Simulation summary

tetragonal Al₅Co₄Rh(110) in P4/mmm (d_slab = 8.1 Å) was studied in r²SCAN, where its calculated E_g equals 0.00 eV.